PBE0 run on Sc₄YN₅ in #12, (001) in-plane biaxial strain of -2% finished: calculated minimum direct band gap = 2.394 eV